PbZnSnSe4 (I-4) was studied in rev-vdW-DF2, where its electron effective mass equals 0.66 m_e.
MgMnO2 (P4/mmm) was studied in MACE-MPA-0 (machine-learned potential) (remark: not the ground state), where its volume equals 11.4 Å³/atom.
Within DFT-r2SCAN, MnV2P2O10 (Fdd2) is found to have a magnetic moment of 0.47 μB/atom.
InAl3O6 (Cm) (-1% equibiaxial strain in (001)) was studied in HSE06@PBE, where its theoretical smallest direct gap equals 5.072 eV.
Within DFT-PBE, LaYAl2O6 (P4/mmm) is found to have a lattice constant a of 3.764 Å, a lattice constant c of 7.526 Å, a density of 5.883 g/cm³ and a mean distance to the nearest neighbour of 2.026 Å.
titanium aluminide (P3m1) was studied in MEAM (force field), where its volume equals 17.0 Å³/atom.
Within GFN1-xTB (tight binding), ScB3N4 (Imm2) (at a pressure of 3 GPa) is found to have a theoretical smallest direct gap of 0.420 eV.
Pb2SSeTe2 (C2/m) was studied in DFT-PBE, where its density equals 6.185 g/cm³, its mean distance to the nearest neighbour equals 2.797 Å, its lattice constant a equals 15.29 Å, its lattice constant b equals 7.258 Å, its lattice constant c equals 9.547 Å and its β of the conventional cell equals 127.7 °.
Within DFT-PBEsol, Ag3Zn3Ga2 (Amm2) is found to have a density of 8.808 g/cm³, a mean distance to the nearest neighbour of 2.738 Å, a lattice constant a of 4.616 Å, a lattice constant b of 5.659 Å, a lattice constant c of 9.514 Å and a mean distance from the Ag site to its 12 nearest neighbours of 2.805 Å.
ScAlN2 (C2/m) was studied in DFT-PBE, where its electron effective mass equals 0.35 m_e.
Pb3ZrNb2O9 (P4/mmm) (-2% biaxial strain in the (001) plane) was studied in DFT-PBEsol, where its density of states within about 0.4 eV of the Fermi level equals 0.285 states/eV per atom, its energy relative to the unstrained cell equals 14.46 meV/atom and its mean in-plane stress, positive in tension equals -8.583 GPa.
Within GW (G0W0 from PBE), Sc3AlN4 (P-43m) (+1.5% uniaxial strain along [110], other dimensions held) is found to have a theoretical smallest direct gap of 3.440 eV.
Within PBE+U, Bi2FeAlO6 (R3) (-1% equibiaxial strain in (0001)) (remark: not the ground state) is found to have a largest spin moment on one atom of 4.115 μB.
Within SevenNet-0 (machine-learned potential), Al5P4As (I-4m2) is found to have a volume of 21.3 Å³/atom.
CdSiTe2 (P-6m2) was studied in DFT (LDA), where its theoretical band gap equals 0.00 eV.
zinc-blende gallium phosphide was studied in GW (G0W0 from PBE), where its theoretical smallest direct gap equals 2.683 eV. Experimentally, GaP (F-43m) has a smallest direct gap of 2.78 eV (zincblende, 300 K, at zone centre).